Computed values

Compound  System  Method  Remark  E_B(O 1s) (adsorbate-free surface E_vac = 0, calibrated to one experimental line) [eV]  E_B(O 1s) − E_B(substrate O 1s) [eV]  Final-state component of the O 1s CLS (referenced to the substrate line) [eV]
aminated (001) surface of monoclinic HfO2 with 3.8 bridging NH2 and 3.8 bridging OH groups per nm²  O atom (bonded to 2 O) of intact adsorbed O3, 0.95 nm⁻² coverage  r²SCAN ΔSCF on r²SCAN+rVV10 geometries  its lab check passed, but had no case like this; the surface is metastable, as it has a lower form; at best metastable, as a reacted form is lower; a bond of the surface opens; less sure, as electrons probably drifted into a level that the hole pulls down  538.71  4.00  0.87